First-principles data

According to r2SCAN, Sc6AlN7 in Immm (remark: without LO-TO splitting) has a highest optical phonon frequency at Γ of 715 cm-1. According to PBEsol, Hg4SSeTe2 in I-42m (uniaxial strain ∥ [110]: -1.2%) (remark: without LO-TO splitting) has a highest optical phonon frequency at Γ of 236 cm-1. At the HSE06 level, Sc3NiAl5 in P-62m (remark: without LO-TO splitting) shows a highest optical phonon frequency at Γ of 374 cm-1. According to HSE06, LiTlHfF6 in P312 (remark: without LO-TO splitting) has a highest optical phonon frequency at Γ of 585 cm-1.